## Cr2N (space group I41/amd)
RPA@r²SCAN results
energy relative to the P-31m structure: 50.74 meV/atom